Simulation summary

GGA-PBEsol predicts that tetragonal Si3CGe2 in I-4m2 (under uniaxial strain of -1.2% in the [110] direction) has a min. optical phonon freq. at Γ (imag. as negative) of 81.64 1/cm.

PET-OMat-S (machine-learned potential) gives rhombohedral In4AlAs4Sb in R3m a min. optical phonon freq. at Γ (imag. as negative) of 30.94 1/cm.

EAM (force field) gives L12 Ni3Fe in Pm-3m (biaxially strained by +1.2% in the (001) plane) a min. optical phonon freq. at Γ (imag. as negative) of 193.0 1/cm.

GGA-PBEsol gives tetragonal MnOsSi4 in P4/mmm a min. optical phonon freq. at Γ (imag. as negative) of 84.07 1/cm.

HISS+SOC predicts that chalcopyrite copper gallium telluride in I-42d ([100] axis strained by +3%, remaining dimensions unchanged) has a min. optical phonon freq. at Γ (imag. as negative) of 61.60 1/cm.

GGA-PBEsol predicts that orthorhombic Mg2HgZnTe4 in Pmm2 (constrained to the Cd2HgZnTe4 lattice) has a min. optical phonon freq. at Γ (imag. as negative) of 26.07 1/cm.

PET-MAD-S 1.6+D3(BJ) (machine-learned potential) gives trigonal Bi2STeBr2 in P3m1 (constrained to the Bi2STeCl2 lattice) a min. optical phonon freq. at Γ (imag. as negative) of 26.56 1/cm.

rVV10 predicts that L12 CrPd3 in Pm-3m (remark: not the ground state) has a min. optical phonon freq. at Γ (imag. as negative) of 135.6 1/cm.

PET-OMAD-S (machine-learned potential) gives VPd2Zn in P4/mmm a min. optical phonon freq. at Γ (imag. as negative) of 111.6 1/cm.

HSE gives Ta2W in I4/mmm a min. optical phonon freq. at Γ (imag. as negative) of 140.8 1/cm.

GGA-PBEsol predicts that orthorhombic ordered Mg0.25Zn0.75Se in Pmm2 has a min. optical phonon freq. at Γ (imag. as negative) of 56.11 1/cm, a direction-averaged optical dielectric constant of 6.640, a κ_l,avg (300 K) of 11.75 W m-1 K-1, a mean phonon thermal conductivity κ_ph at 300 K, excluding phonon-isotope scattering of 12.19 W m-1 K-1 and a n_∞ (orientational average) of 2.577.

EAM (force field) gives orthorhombic TiPt5 in Cmmm a min. optical phonon freq. at Γ (imag. as negative) of 81.86 1/cm.

PET-OMAD-S (machine-learned potential) gives orthorhombic MgZrTa in Cmme a min. optical phonon freq. at Γ (imag. as negative) of 29.52 1/cm.

r²SCAN predicts that cubic CrAg3S4 in P-43m has a min. optical phonon freq. at Γ (imag. as negative) of 31.57 1/cm.

GGA-PBEsol gives rhombohedral ScAsO3 in R3m a min. optical phonon freq. at Γ (imag. as negative) of 165.2 1/cm, a direction-averaged optical dielectric constant of 4.105, a n_∞ (orientational average) of 2.026 and a birefringence Δn (n_e − n_o) of -0.140.

r²SCAN gives orthorhombic ordered Mg0.5Zn0.5Te in Pmn21 a min. optical phonon freq. at Γ (imag. as negative) of 40.98 1/cm, a κ_l,avg (300 K) of 9.454 W m-1 K-1 and a mean phonon thermal conductivity κ_ph at 300 K, excluding phonon-isotope scattering of 9.781 W m-1 K-1.